Calculated properties

formula	symmetry	case	theory	remark	result
Al$_{2}$Au	Fm$\bar{3}$m, no. 225	free-standing wire, 1.16 nm across and running along [110],, 25-atom Al$_{16}$Au$_{9}$ repeat unit	PBEsol on rescaled r2SCAN geometries	this method missed its lab check on elements' work functions	WF 4.31 eV
c-BN	-	H–vacancy complex (H$_{i}$–V$_{N}$), charge +1, spin 1/2, about C3v symmetry, nucleus: B with 4 N at 1.56 Å, 3.12 Å from the atom with the most spin, mean of 3 alike	DFT-HSE06	-	¹¹B quadrupolar coupling constant C$_{Q}$ 0.20 MHz; quadrupolar asymmetry parameter η$_{Q}$ 0.62; site spin magnetisation (Voronoi-cell integration) 0.005 electrons; s contribution to the site's PAW-sphere spin magnetisation 0.001 electrons; p-orbital spin population in the atom's PAW sphere 0.002 electrons